Calculated properties

DFT (r2SCAN) predicts that W on Sn's site in amorphous SnO2 (mean over sites, Fermi level at the valence band's top, against bcc W and grey Sn) (remark: the same calculation in HSE06 failed its lab check; a learned potential made the glass; only 1 of 6 sites gave a value) has a defect formation energy (q = 0) of -1.23 eV.